Computed values

We ran harmonic transition-state theory on r2SCAN+rVV10//rev-vdW-DF2 on the reaction cyclo[CH2CHCHCH2CHCHCHCH]* + O* → cyclo[CH2CHCHCHCHCHCHCH]* + OH* on Rh(100) (remark: the same calculation in rev-vdW-DF2 missed its lab check on barriers) and found that its log10(kf/s⁻¹) at 200 °C, per site at unit coverages is 0.9, its log10(kf/s⁻¹) at 300 °C, per site at unit coverages is 2.9, its log10(kf/s⁻¹) at 400 °C, per site at unit coverages is 4.3 and its log10 of the reverse rate constant in s⁻¹ at 300 °C, per site at unit coverages is -1.4. When Ir(acac)3* → Ir(acac)2* + acac* on CO-modified Ir(111) (CO coverage 3.7 nm⁻²) (1.61 nm² cell, acac: acetylacetonate) is calculated with harmonic transition-state theory on rev-vdW-DF2 (remark: this method missed its lab check on clean surfaces' barriers; DFT didn't follow the whole path; may be too fast, as any rise to the separated fragments isn't counted), the log10 of the rate constant of the forward reaction in s⁻¹ at 200 °C is -0.7, the log10 of the rate constant of the forward reaction in s⁻¹ at 300 °C is 1.8 and the log10 of the rate constant of the forward reaction in s⁻¹ at 400 °C is 3.5. When the reaction Ru(C6H6)(tmm)* → Ru(tmm)* + C6H6* on Ru(0001) precovered with 7.5 NH per nm² (1.59 nm² cell, tmm: trimethylenemethane) is calculated with harmonic transition-state theory on optB88-vdW//rev-vdW-DF2 (remark: the same calculation in rev-vdW-DF2 missed its lab check on clean surfaces' barriers; the layer has a lower arrangement that the search missed; the path may rise further; only an estimate, as no saddle converged; may be too fast, as any rise to the separated fragments isn't counted), the log10 of the rate constant of the forward reaction in s⁻¹ at 200 °C is 2.5, the log10 of the rate constant of the forward reaction in s⁻¹ at 300 °C is 4.2 and the log10 of the rate constant of the forward reaction in s⁻¹ at 400 °C is 5.5. When the reaction MoO2(acac)2* → MoO2(CH3C(O)CC(CH3)O)(acac)* + H* on Mo(110) precovered with 14.3 Zn per nm² (1.75 nm² cell, acac: acetylacetonate) is calculated with harmonic transition-state theory on RPBE//rev-vdW-DF2 (remark: may be too fast, as any rise to the separated fragments isn't counted; the reactant is unbound in this method, so this means little), the log10 of the rate constant of the forward reaction in s⁻¹ at 200 °C is -9.6, the log10 of the rate constant of the forward reaction in s⁻¹ at 300 °C is -5.7 and the log10 of the rate constant of the forward reaction in s⁻¹ at 400 °C is -2.9.